Computed values

| crystal | space group | functional | mixing enthalpy with respect to I4/mmm TaCuAl<sub>2</sub> and I4/mmm TaPtAl<sub>2</sub> [meV per atom] |
|---|---|---|---|
| Al<sub>4</sub>CuPtTa<sub>2</sub> | Cmmm, no. 65 | PET-OMat-S (machine-learned potential) | 7.373 |